DFT results

According to DFT-r2SCAN, rhombohedral sodium copper carbide (Na3CuC4) in R32 has a crystal density of 2.18 g/cm³, an E_hull (compound itself excluded from the hull) of 249 meV atom⁻¹ and an energy of cohesion of 4.45 eV per atom.
At the DFT-PBEsol level, monoclinic potassium thallium rhodium fluoride (K2TlRhF6) in Pc shows a crystal density of 4.87 g/cm³.
At the DFT-r2SCAN level, tetragonal rubidium sodium osmium oxide (Rb2NaOsO6) in P4mm shows a crystal density of 4.89 g/cm³, an E_hull (compound itself excluded from the hull) of 131 meV atom⁻¹ and an energy of cohesion of 4.10 eV per atom.
According to DFT-r2SCAN, HfTiAl in P63/mmc has a crystal density of 7.65 g/cm³, an E_hull (compound itself excluded from the hull) of 77 meV atom⁻¹, an energy of cohesion of 5.17 eV per atom and a total DOS at the Fermi energy of 1.04 per eV per atom.
At the DFT-PBE level, orthorhombic barium chromium sulfide (BaCrS2) in Cmcm shows a crystal density of 4.14 g/cm³, an E_hull (compound itself excluded from the hull) of 32 meV atom⁻¹ and an energy of cohesion of 4.37 eV per atom.
According to r²SCAN+U, monoclinic Mn2O4H in P2_1/m has a crystal density of 4.41 g/cm³ and an E_hull (compound itself excluded from the hull) of 19 meV atom⁻¹.
At the DFT-r2SCAN level, Li3P2O2N3 in Cmc21 shows a crystal density of 2.75 g/cm³, an E_hull (compound itself excluded from the hull) of 5 meV atom⁻¹ and an energy of cohesion of 4.77 eV per atom.
At the DFT-r2SCAN level, MnI2 in P-3m1 shows a crystal density of 4.81 g/cm³, an E_hull (compound itself excluded from the hull) of -325 meV atom⁻¹ and an energy of cohesion of 2.74 eV per atom. In experiments on it, the density is 5.01 g/cm³ (CdI2 type, from X-ray lattice parameters, X-ray diffraction) and the cohesive energy is 2.64 eV per atom (heats of formation).
At the r²SCAN+D4 level, Ge5Sb2Te5 in Pm shows a crystal density of 6.06 g/cm³, an E_hull (compound itself excluded from the hull) of 49 meV atom⁻¹ and a total DOS at the Fermi energy of 0.00 per eV per atom.
At the DFT-r2SCAN level, cubic actinium rhodium telluride (AcRhTe) in F-43m shows a crystal density of 9.16 g/cm³, an E_hull (compound itself excluded from the hull) of 149 meV atom⁻¹ and an energy of cohesion of 4.87 eV per atom.
At the DFT-r2SCAN level, tetragonal TlMn2SbTe in I4_1md shows a crystal density of 6.16 g/cm³, an E_hull (compound itself excluded from the hull) of 6 meV atom⁻¹ and an energy of cohesion of 3.01 eV per atom.
At the r²SCAN+U level, LiCrF4 in P21/c shows a crystal density of 3.54 g/cm³ and an E_hull (compound itself excluded from the hull) of 1 meV atom⁻¹.
According to r²SCAN+rVV10, orthorhombic thallium mercury oxide (Tl2HgO2) in Pnnm has a crystal density of 10.02 g/cm³, an E_hull (compound itself excluded from the hull) of 56 meV atom⁻¹ and an energy of cohesion of 2.79 eV per atom.
According to DFT-r2SCAN, orthorhombic zirconium iron silicide (Zr2Fe3Si4) in Cmce (NM calculation) has a crystal density of 6.35 g/cm³, an energy of cohesion of 5.38 eV per atom and a total DOS at the Fermi energy of 0.802 per eV per atom.
According to DFT-r2SCAN, monoclinic magnesium titanium oxide (Mg3TiO4) in P2/c (NM calculation) has a crystal density of 4.05 g/cm³, an energy of cohesion of 5.40 eV per atom and a total DOS at the Fermi energy of 0.203 per eV per atom.
According to DFT-r2SCAN, hexagonal lanthanum nickel arsenide (La2NiAs2) in P6_3/mmc has a crystal density of 6.71 g/cm³, an E_hull (compound itself excluded from the hull) of 49 meV atom⁻¹, an energy of cohesion of 5.07 eV per atom and a total DOS at the Fermi energy of 0.19 per eV per atom.
At the DFT-PBE level, orthorhombic sodium carbonate (Na2CO3) in Pmmn shows a crystal density of 2.25 g/cm³, an E_hull (compound itself excluded from the hull) of -242 meV atom⁻¹ and an energy of cohesion of 4.98 eV per atom. In experiments on Na2CO3 (C2/m), the density is 2532 kg/m³ (293 K) and the cohesive energy is 2809.5 kJ/mol (298 K).
At the DFT-PBE level, H5B7O8 in C2 shows a crystal density of 0.81 g/cm³ and an energy of cohesion of 5.57 eV per atom.
At the DFT-r2SCAN level, rhombohedral copper scandium sulfide (CuScS2) in R3m shows a crystal density of 3.62 g/cm³, an E_hull (compound itself excluded from the hull) of 56 meV atom⁻¹ and an energy of cohesion of 4.89 eV per atom.
At the DFT-r2SCAN level, cubic calcium hexafluorosilicate (CaSiF6) in Fm-3m shows a crystal density of 2.48 g/cm³, an E_hull (compound itself excluded from the hull) of -60 meV atom⁻¹ and an energy of cohesion of 5.27 eV per atom. Experiment gives CaSiF6 (phase not stated) a density of 2.662 g/cm³ (290.7 K).
According to r²SCAN+U, monoclinic chromium dioxide (CrO2) in C2/m has a crystal density of 4.64 g/cm³, an E_hull (compound itself excluded from the hull) of 54 meV atom⁻¹ and a total DOS at the Fermi energy of 0.17 per eV per atom. In the lab, CrO2 (rutile, P42/mnm) shows a density of 4.89 g/cm³ (X-ray density).
At the DFT-r2SCAN level, Ra3Al2O6 in P-1 shows a crystal density of 6.50 g/cm³, an E_hull (compound itself excluded from the hull) of 13 meV atom⁻¹ and an energy of cohesion of 5.59 eV per atom.
According to DFT-r2SCAN, rhombohedral vanadium dioxide (VO2) in R-3 has a crystal density of 3.58 g/cm³, an E_hull (compound itself excluded from the hull) of 129 meV atom⁻¹ and an energy of cohesion of 5.96 eV per atom. As measured, VO2 (monoclinic, P21/c) has a cohesive energy of 5.9241 eV per atom (0 K). As measured, VO2 (P21/c) has a density of 4.68 g/cm³.
According to DFT-r2SCAN, rhombohedral rhodium oxyhydroxide (RhO(OH)) in R3m has a crystal density of 6.08 g/cm³, an E_hull (compound itself excluded from the hull) of 48 meV atom⁻¹ and an energy of cohesion of 4.34 eV per atom.